Simulation summary

At the r2SCAN+rVV10 level, an unsupported 6-cation-layer (100) slab cleaved from ferroelectric o-ZrO2 (Pca21) (polar c axis, coverage of 1 HCl per 26 Å² on each face) (remark: not checked against measurements; sensitive to the arrangement of H; the k-mesh can miss a band edge) shows an electron affinity E_vac − EC (bulk EC, avg. of both faces) of 4.06 eV.

At the HSE06 level, an O dangling bond (backed by one Si) near the interface of SiO2 on Si(001) (model 4) (7.4 Å into the amorphous SiO2 from interface 1) (remark: one site in one model; this method missed its lab check) shows an A_iso(17O) of the atom with the highest spin population, q = 0 of -34.8 MHz.

According to r2SCAN, the nitrogen–vacancy complex (N_O–V_O) in sapphire (aluminum(III) oxide) (at the global minimum of its migration energy profile) (remark: a rival form or path lies close; a doubtful electronic state; not checked against measurements) has an algebraically smallest eigenvalue of Pij, the elastic dipole tensor, in the -1 charge state with EF at the valence-band edge (positive if the crystal expands) of -3.0 eV, a middle principal elastic dipole moment at charge -1, Fermi level at VBM (sign convention: positive expands the crystal) of 3.2 eV and a largest eigenvalue of the defect force-dipole tensor at charge -1, with the Fermi level at the valence band edge (positive when the defect expands the lattice) of 8.5 eV.

At the PBEsol + Landauer transport level, the Σ9 (221) symmetric tilt grain boundary about the [1-10] axis in CsCl-type RuAl with Ru in place of Al (solute coverage 1.25 atoms/nm²) (remark: the same calculation in r2SCAN missed its lab check on pure metals' clean boundaries; may not be converged) shows a segregation-induced change in GB specific resistance of 0.31 fΩ m², an AR of 1.13 fΩ m², an average reflection probability R of 60.9 % and a G/A (Landauer) of 0.5390 ×10¹⁵ S/m².

At the ωB97M-V/SMD//B3LYP-D4 level, the third intermediate in the aqueous cleavage of the Si-N bond of Si(NHSiH3)2(NH2)-NHSiH3 (a cluster model of silicon nitride) by acid hydrolysis with H3O⁺ (3 further explicit waters, etchant at 1 mol/L, associative path; at this point: adduct) shows a Wiberg bond index of the Si–N bond to the leaving group of 0.41, an intrinsic atomic orbital (IAO) charge on the Si center of 1.74 e, a leaving-nitrogen IAO charge of -0.93 e and a bond order (Wiberg) of the new Si–O linkage of 0.74.

At the r2SCAN level, SiGe (F-43m) with Bi on 3.12% of the Si sites (7.3×10²⁰ cm⁻³) (ordered alloy, periodic array of neutral dopants, at the undoped r2SCAN lattice, no spin-orbit coupling) (remark: not checked against measurements) shows a free-electron density normalized to the dopant density (n/N_dop) of 1.

According to transition-state theory on rev-vdW-DF2//r2SCAN+rVV10, the etch step (*Ge)Ge(OH)3 + H2O(g) + H2O(g) → *GeH + Ge(OH)4(g) + H2O(g) (H2O breaking the last Ge-Ge back bond, with a second H2O as the proton's relay; once the site has reacted with 2 H2O) on Si0.5Ge0.5(100)-(2×1) slab with every dimer atom bonded to a single H (lateral cell area of 1.22 nm²) (remark: r2SCAN+rVV10 missed its lab check on barriers; a higher saddle may lie on the way; a lower path may exist; one random arrangement of the alloy) has a log10 k (k in s⁻¹) at 25 °C, starting from the adsorbed state of -16.5, a log10 k (k in s⁻¹) at 250 °C, starting from the adsorbed state of -4.5 and a log10 k (k in s⁻¹) at 600 °C, starting from the adsorbed state of 1.9.

At the transition-state theory on r2SCAN+rVV10 level, TaCl5 adsorbed on bare (110) face of molybdenum (at a gas pressure of 10 Pa, in a 1.12 nm² simulation cell) shows a log10 of the equilibrium fractional coverage of the molecular (non-dissociated) precursor state at 250 °C, ignoring its reactions of 0.0.

According to r2SCAN, migration of the bromine interstitial in hafnium zirconate (HfZrO4) (Pc) (an ordered alloy, path: the lowest for long-range travel along one line, charge +1) (remark: a rival form or path lies close; not checked against measurements) has an Em(ΔV/V0 = -1.5%, hydrostatic strain) of 1.099 eV, an Em(ΔV/V0 = +1.5%, hydrostatic strain) of 1.155 eV, an activation energy for migration under -2% biaxial strain in the (001) plane of 0.858 eV, an activation energy for migration under +2% biaxial strain in the (001) plane of 1.342 eV, a diffusion barrier under uniaxial [100] loading, strain -1% of 1.092 eV and a diffusion barrier under uniaxial [100] loading, strain +1% of 1.158 eV.

At the transition-state theory on ωB97M(2)//PBE0-D3(BJ) level, the gas-phase reaction InCl2(NEt2) → InCl2(NHEt) + C2H4 (remark: not checked against measurements; the program warned about an electronic state) shows a decadic logarithm of k∞ in s⁻¹ at a temperature of 200 °C of -17.6, a decadic logarithm of k∞ in s⁻¹ at a temperature of 300 °C of -12.1 and a decadic logarithm of k∞ in s⁻¹ at a temperature of 400 °C of -8.3.

At the r2SCAN+rVV10 level, a free-standing (11-20) film of 10 cation layers cut from wurtzite (P63mc) ZnO (with 1 H2O taken up on each face per 29 Å² cell) (remark: the same calculation in HSE06 missed its lab check; sensitive to the arrangement of H; the k-mesh can miss a band edge) shows an ionization energy from the bulk VBM averaged over both surfaces of 6.34 eV.

According to r2SCAN, a Zn atom (bonded to 4 O; 2.47 Å from the defect) at interstitial H (charge +1; as a hydroxyl; nearest metals Zn at 2.3 Å, Zn at 2.4 Å, Zn at 2.5 Å, Zn at 2.7 Å and Zn at 3.0 Å) in Ga-Zn-O in the amorphous phase (Ga:Zn at. ratio 1:5) (remark: such values missed their lab check; a learned potential made the glass) has a ⁶⁷Zn quadrupole coupling C_Q (eQV_zz/h) of 23.8 MHz and a quadrupole asymmetry parameter η of 0.85.

At the HSE06 on r2SCAN geometries level, a Ga atom (bonded to 4 O; 3.05 Å from the defect) at an O vacancy holding two H (charge 0; as two H on metals; the missing O was bonded to 1 In, 1 Ga and 1 Zn; nearest metals Ga at 2.2 Å, Zn at 2.2 Å, In at 2.3 Å, Zn at 3.3 Å and Zn at 3.5 Å) in amorphous In-Ga-Zn oxide (In:Ga:Zn = 1:3:6) (remark: such values missed their lab check; a learned potential made the glass) shows a ⁷¹Ga NMR quadrupolar coupling parameter C_Q of 11.2 MHz.

According to r2SCAN ΔSCF on r2SCAN+rVV10 geometries, an N atom (bonded to 2 C and Si, and to Si of the surface) of intact adsorbed SiMe3(NMe2) on Si(100)-(2×1), with one F on each dimer atom (coverage 0.85 per nm²) (remark: not checked against measurements) has a ΔBE(N 1s) vs. N bonded to 2 C and 1 Si in Me3SiNMe2(g) of 2.43 eV, a N 1s BE shift (initial-state only, vs. N bound to 2 C and Si in TMSDMA gas) of 4.44 eV and a ΔBE_FS(N 1s) (final-state term, vs N bonded to 2 C and Si in gas-phase Me3SiNMe2) of -2.01 eV.

According to PBEsol, P substituting for Cu at the coincidence interface of Al-terminated θ-CuAl2(001) with TiN(001) (A = 0.72 nm² per solute, coincidence lattice of 1:4 surface meshes, azimuthal rotation 0°, TiN strained by 0.3% and 0.3%) (remark: the same calculation in r2SCAN missed its lab check; an idealized interface, with no sites tried inside the TiN) has a solute-induced change in the work of separation per solute atom in the Rice-Wang model, solute on the TiN side after fracture (negative = embrittling) of 0.26 eV.

According to scalar-relativistic r2SCAN, a free pair of neutral palladium and indium atoms (head-on impact, CM-frame energies, lowest electronic state obtained) (remark: not checked against measurements) has a distance of closest approach at 1000 eV of 0.708 Å and a distance of closest approach at 3000 eV of 0.512 Å.